amorphous phase of In-Ga-Zn-O with 5:1:3 cation stoichiometry, O atom (of a hydroxyl; neighbours Zn at 2.04 Å (which has 4 O), Zn at 2.11 Å (4 O), In at 2.30 Å (5 O); H at 0.991 Å; 0.99 Å from the defect) at an O vacancy holding two H (charge +2; as one H on metal and a hydroxyl; the missing O was bonded to 2 In and 1 Zn; nearest metals In at 2.0 Å, In at 2.1 Å, Zn at 2.3 Å, In at 3.2 Å and Zn at 3.3 Å) by r²SCAN (remark: such values missed their lab check; a learned potential made the glass) => ¹⁷O quadrupole coupling C_Q (eQV_zz/h) -4.34 MHz, quadrupolar asymmetry parameter ηQ 0.42
wurtzite GaN with La on 8.33% of the cation sites, (0001) film at -3% biaxial strain, one quasi-random Ga44La4N48 cell, single domain by r²SCAN+rVV10 (remark: not checked against measurements) => second-order elastic constant C11 338 GPa, second-order elastic constant C12 169 GPa, second-order elastic constant C13 122 GPa, second-order elastic constant C33 381 GPa, second-order elastic constant C44 71 GPa
HF(a) → F(a) + H(a) on the Rh(111) surface predosed with oxygen to a coverage of 11.9 atoms/nm², periodic surface cell of 1.01 square nanometres by r²SCAN+rVV10//rev-vdW-DF2 (remark: not checked against measurements; the slab's lower magnetic state isn't used) => reaction energy E_rxn, non-interacting separate adsorbates 0.58 eV
aqueous [BF2(OH)(H2O)], tetrahedral, singlet by B3LYP-D4/C-PCM with no outer waters => highest harmonic frequency 3822 1/cm
TaC (Fm-3m), interstitial Al by PBEsol on r²SCAN geometries (remark: not checked against measurements) => solution energy of Al relative to bulk Al 8.24 eV
Ru substituting for Al at the (101)[010] symmetric tilt grain boundary in θ-CuAl2, solute concentration per unit boundary area: 1.08 nm⁻² by r²SCAN + Landauer transport (remark: this method missed its lab check on pure metals' clean boundaries; a lower structure of the clean boundary exists; may not be converged) => change in specific resistance relative to the clean grain boundary 0.112 fΩ m², RA product 0.780 fΩ m², electron reflection coefficient R (mean) 43.3 %, specific Landauer conductance (per unit area) 0.5543 ×10¹⁵ S/m²
SiF2 adsorbed on Ru(0001) by rev-vdW-DF2 => minimum bond length from adsorbed-species silicon to surface ruthenium 2.39 Å, max. F-Si bond length (adsorbate) 1.62 Å
polar orthorhombic (Pca21) Hf0.5Zr0.5O2 with Te on 12.5% of the cation sites, zero stress, single Hf14Zr14Te4O64 SQS, single domain, axis 1 ∥ long axis, axis 3 ∥ P (fluorite reference) by LDA (remark: not checked against measurements) => second-order elastic constant C44 91 GPa, second-order elastic constant C55 96 GPa, second-order elastic constant C66 120 GPa
the reactant complex of the gas-phase oxidative addition Ru(tmm)(CO)2 + Si2H6 → Ru(SiH3)2(tmm)(CO)2, singlet; tmm: trimethylenemethane by ωB97M-V//ωB97X-D3(BJ) (remark: not checked against measurements) => H_rel (298 K, separated reactants as zero) -117.6 kJ mol⁻¹
reaction CH4* → CH3* + H* on Si-terminated ZrSi2(021) (axes c < a < b) by harmonic transition-state theory on RPBE//rev-vdW-DF2 => log10(kf/s⁻¹) at 200 °C -5.0, log10(kf/s⁻¹) at 300 °C -2.5, log10(kf/s⁻¹) at 400 °C -0.7, log10(k_rev/s⁻¹) at 300 °C, per site at unit coverages -3.5, base-10 logarithm of the reactive sticking coefficient at 300 °C -15.4
Si2N2O (disilicon dinitride oxide) (Cmc21), interstitial Al (Al_i) diffusion, path: the lowest for long-range travel along one line, charge +1 by r²SCAN (remark: not checked against measurements) => lowest eigenvalue of the saddle-point elastic dipole tensor relative to the orientation-averaged ground state (positive for lattice expansion) -6.7 eV, intermediate principal value of the saddle-point elastic dipole tensor relative to the orientation-averaged ground state (positive = expansive) -0.3 eV, ΔP_max, largest principal elastic dipole of the transition state after subtracting the orientation-averaged ground-state dipole (positive for dilatation of the crystal) 5.2 eV
gaseous V(OH)2, name: dihydroxovanadium by B2GP-PLYP-D3(BJ)//ωB97X-D3(BJ) (remark: not checked against measurements; a ground state's spin is unsure) => adiabatic electron affinity Eea 0.07 eV, vertical photodetachment energy of the anion 0.05 eV
In-doped antipolar orthorhombic Pbca ZrO2 with 6.25% In on the cation sites and 1.56% charge-compensating O vacancies on the O sites, zero pressure, one Zr30In2O63 SQS by r²SCAN (remark: not checked against measurements) => relative energy with respect to the ferroelectric Pca2_1 phase -7.1 meV per formula unit
amorphous Al2O3 between Mo(110) electrodes with 6.2 more O per nm², Al atom (bonded to 4 O at 1.80 to 1.96 Å and 2 Mo at 2.70 to 2.78 Å; 1.6 Å from the defect's centre; 2.4 Å into the amorphous Al2O3 from the electrode's outer plane) at an O vacancy (1.2 Å outside the electrode's outer plane) in a stack by r²SCAN ΔSCF (remark: atoms' shifts narrowly missed their lab check; one small model of the interface; the stack has a lower, rebuilt form; the shift's zero is unsure by a few tenths of an eV; the frozen core made Al's shifts 12% off in test molecules) => Al 2p XPS chemical shift from the mean binding energy 3–5.5 Å from the metal electrode in defect-free amorphous Al2O3 -1.63 eV
LaPd3S4 (Pm-3n), r2SCAN structure by r²SCAN + spin-orbit coupling => areal ballistic conductance for transport normal to the (001) plane 0.221 ×10¹⁵ S/m², areal ballistic conductance for transport normal to the (110) plane 0.248 ×10¹⁵ S/m², areal ballistic conductance for transport normal to the (111) plane 0.262 ×10¹⁵ S/m²
gaseous OsH2, name: osmium dihydride by binary-encounter-Bethe (BEB) theory on Hartree-Fock orbitals with an ωB97M-V threshold (remark: not checked against measurements; Hartree-Fock's electronic state may differ from DFT's) => Maxwellian electron-impact ionization rate coefficient at Te = 2 eV 3.9e-16 m³/s, Maxwellian electron-impact ionization rate coefficient at Te = 3 eV 2.7e-15 m³/s, Maxwellian electron-impact ionization rate coefficient at Te = 5 eV 1.5e-14 m³/s, Maxwellian electron-impact ionization rate coefficient at Te = 10 eV 6.5e-14 m³/s